DFT results

pair of neutral S and Rb atoms in vacuum, lowest electronic state found, classical scattering by the repulsive part of the potential, by centre-of-mass energy | scalar-relativistic MP2 (remark: not checked against measurements) | transport cross section at 100 eV 4.08 Å² | transport cross section at 300 eV 2.39 Å² | transport cross section at 1000 eV 1.13 Å² | transport cross section at 3000 eV 0.535 Å²
a-HfO₂ (6.7 OH/nm²), reaction O-H* + HfCp(NMe2)3 → O-Hf(C5H5)(NMe2)2* + HNMe2 (HfCp(NMe2)3 = (cyclopentadienyl)tris(dimethylamido)hafnium) at a full inhibitor layer of hexanethiol (bound by HexSH + OH* → C6H13S* + H2O; 4.2 per nm²), less one molecule per cell,, 1.19 nm² cell, gas at 10 Pa | transition-state theory on HSE06-D3(BJ)//r²SCAN+rVV10 (remark: not checked against measurements; a surface atom is drawn up, over an unknown barrier; an unconfirmed saddle; one patch of a glass that a learned potential made; with estimated vibrations) | log10 of the site-normalised net rate (s⁻¹) at 150 °C, parallel reactions not considered -18.2 | log10 of the site-normalised net rate (s⁻¹) at 250 °C, parallel reactions not considered -16.1 | log10 of the site-normalised net rate (s⁻¹) at 350 °C, parallel reactions not considered -14.7
the gas-phase reaction Ga(NEt2)3 → Ga(NHEt)(NEt2)2 + C2H4 | transition-state theory on r²SCAN-D4//PBE0-D3(BJ) (remark: not checked against measurements) | log10 k∞ (s⁻¹) at 200 °C -15.3 | log10 k∞ (s⁻¹) at 300 °C -10.3 | log10 k∞ (s⁻¹) at 400 °C -6.7
low-density amorphous InGaZnO₄ (4.75 g/cm³), O atom (bonded to 2 Ga and 1 Zn at 1.81 to 2.04 Å), defect-free, quenched sample 4 | HSE06 on r²SCAN geometries (remark: such values missed their lab check; a learned potential made the glass; the sign means little, as η is near 1) | C_Q(¹⁷O) -3.41 MHz